{"formula": "3-cation-layer free-standing (0001) slab of hexagonal wurtzite GaN (P63mc)", "case": "2×2 supercell, 3 OH⁻ adsorbed on the positive surface and as many H⁺ on the negative surface per 35 Å² cell", "xc": "HSE06 on r²SCAN+rVV10 geometries", "remark": "not checked against measurements; sensitive to the arrangement of H", "vacuum level offset ΔE_vac (positive polar face minus negative polar face) [eV]": 0.64}
{"formula": "polar o-phase (Pca21) HfO2 (001) film with 6 layers of metal ions and vacuum on both sides", "case": "[001] polar axis, two-sided HF adsorption, 2 per side per 26 Å² cell, sides defined by the as-cut polarization", "xc": "LDA on r²SCAN+rVV10 geometries", "remark": "not checked against measurements; the film left that phase as it relaxed, and what it became depends on the search; sensitive to the arrangement of H", "vacuum level offset ΔE_vac (positive polar face minus negative polar face) [eV]": 0.00}